{"formula": "Sb3AsNb4O16", "sg": "P1", "xc": "PBEsol", "remark": "doubtful", "average electron effective mass [m0]": 1.55}
{"formula": "MoWSe2Te2", "sg": "P-6m2", "xc": "HSE06", "average electron effective mass [m0]": 0.42}
{"formula": "In3P2As", "sg": "Cm", "xc": "r²SCAN", "average electron effective mass [m0]": 0.05}
{"formula": "KPd2H", "sg": "Fd-3m", "xc": "r²SCAN", "average electron effective mass [m0]": 0.37}
{"formula": "RbNaPtC2", "sg": "P3m1", "xc": "PBEsol", "average electron effective mass [m0]": 0.20}
{"formula": "ZnSiSb2", "sg": "I-42d", "xc": "r²SCAN", "average electron effective mass [m0]": 0.16}
{"formula": "InGa3P2Sb2", "sg": "C2", "xc": "LDA", "average electron effective mass [m0]": 0.04}
{"formula": "Ba3ZnO4", "sg": "Cmmm", "xc": "r²SCAN", "average electron effective mass [m0]": 0.38}
{"formula": "ZnCd2Hg3Te6", "sg": "P3m1", "xc": "TASK", "average electron effective mass [m0]": 0.06}
{"formula": "RbCs3KF5", "sg": "Cm", "xc": "HSE06", "average electron effective mass [m0]": 0.45}
{"formula": "KBTiO4", "sg": "I-4", "xc": "r²SCAN", "remark": "doubtful: two programs disagree under PBEsol", "average electron effective mass [m0]": 4.21}
{"formula": "Zn4SSe2Te", "sg": "P-4m2", "xc": "HSE06", "average electron effective mass [m0]": 0.14}